Calculated properties

1. Ni2GeTi in Pmmn: GGA-PBEsol volume per atom 12.4 Å³ per atom
2. triclinic ZnFeF5 in P-1: r²SCAN net spin moment 0.00 μB per atom
3. zirconium(IV) sulfide, 2D form, uniaxial Δa/a0 = +1.5% at fixed transverse dimensions, with a the shortest lattice vector: PET-MAD-S 1.6 (machine-learned potential) total energy per atom referenced to zero strain 2.017 meV/atom, in-plane uniaxial stress (+ tensile, − compressive) 1.094 N/m
4. orthorhombic Cu2PbP2Cl2 in Fmm2: GGA-PBE volumetric mass density 4.716 g/cm^3, avg. NN distance rNN 2.353 Å, lattice parameter a 6.606 Å, b-axis lattice constant 7.755 Å, ⟨dNN⟩ (Pb site, 4-fold coordination) 2.866 Å
5. MgCdZnO3 in Cm, +4.5% shear strain between [010] and [001]: SevenNet-l3i5 (machine-learned potential) total energy per atom referenced to zero strain 4.503 meV/atom, shear stress 2.334 GPa
6. rhombohedral Sc2BiAlO6 in R3: BLYP (remark: doubtful: it includes the strain energy of another functional's geometry) heat of formation -2.81 eV/atom
7. tetragonal LaPd2Sb2 in P4/nmm: r²SCAN DOS near EF (about ±0.2 eV) 0.348 states/eV per atom
8. trigonal Ge5Si7 in P3m1: HSE calculated lowest direct bandgap 1.411 eV